{"compound": "Ti₄AlN₄", "space_group": "I4/m, no. 87", "method": "DFT (PBEsol)", "lowest ω_opt(Γ) (< 0 if imaginary) [cm^-1]": 168.3}
{"compound": "Ti₂TaIr", "space_group": "P4₂/mmc, no. 131", "method": "PET-MAD-S 1.6 (machine-learned potential)", "lowest ω_opt(Γ) (< 0 if imaginary) [cm^-1]": 104.0}
{"compound": "Ba2MgZnN", "space_group": "P4/mmm", "method": "DFT (PBEsol)", "lowest ω_opt(Γ) (< 0 if imaginary) [cm^-1]": 31.37}
{"compound": "Hf₃Zr₃FeSb₂", "space_group": "P6̄2m, no. 189", "method": "PET-OMat-S (machine-learned potential)", "lowest ω_opt(Γ) (< 0 if imaginary) [cm^-1]": 79.53}
{"compound": "BeAu2GeO4", "space_group": "I-4", "method": "DFT (PBEsol)", "lowest ω_opt(Γ) (< 0 if imaginary) [cm^-1]": -90.19}
{"compound": "Zr3CrAl2C2", "space_group": "P3m1", "method": "SevenNet-0 (machine-learned potential)", "lowest ω_opt(Γ) (< 0 if imaginary) [cm^-1]": 60.59}
{"compound": "Pt8Sn", "space_group": "I4/mmm", "method": "PET-OMat-S (machine-learned potential)", "lowest ω_opt(Γ) (< 0 if imaginary) [cm^-1]": 74.91}
{"compound": "CdZrN₂", "space_group": "P3m1, no. 156", "method": "PET-MAD-S 1.6 (machine-learned potential)", "lowest ω_opt(Γ) (< 0 if imaginary) [cm^-1]": 72.58}
{"compound": "PdCuSn6", "space_group": "R-3", "method": "DFT (PBEsol)", "lowest ω_opt(Γ) (< 0 if imaginary) [cm^-1]": 37.07}
{"compound": "TaZr₂C", "space_group": "Cmmm, no. 65", "method": "PET-OMat-S (machine-learned potential)", "lowest ω_opt(Γ) (< 0 if imaginary) [cm^-1]": 129.2}
{"compound": "LaAlC", "space_group": "Cmcm, no. 63", "method": "PET-MAD-S 1.6 (machine-learned potential)", "lowest ω_opt(Γ) (< 0 if imaginary) [cm^-1]": 96.96}
{"compound": "C₄H₁₄Br₂CoN₂O₆", "space_group": "P2₁/c, no. 14", "method": "PET-OMat-S (machine-learned potential)", "lowest ω_opt(Γ) (< 0 if imaginary) [cm^-1]": 37.23}
{"compound": "Ba₅Mg₆", "space_group": "P6̄m2, no. 187", "method": "HSE06 hybrid DFT", "lowest ω_opt(Γ) (< 0 if imaginary) [cm^-1]": 38.11}
{"compound": "WSnPt2S8", "space_group": "C2/m", "method": "GFN1-xTB (tight binding)", "lowest ω_opt(Γ) (< 0 if imaginary) [cm^-1]": -84.21}
{"compound": "PrNiGe", "space_group": "P6₃/mmc, no. 194", "method": "PET-OMat-S (machine-learned potential)", "remark": "doubtful: it relaxed to a cell whose proportions differ from the given one's by over 8%", "lowest ω_opt(Γ) (< 0 if imaginary) [cm^-1]": 75.85}
{"compound": "CaAg₄P₂", "space_group": "R3̄m, no. 166", "method": "PET-MAD-S 1.6 (machine-learned potential)", "lowest ω_opt(Γ) (< 0 if imaginary) [cm^-1]": 54.46}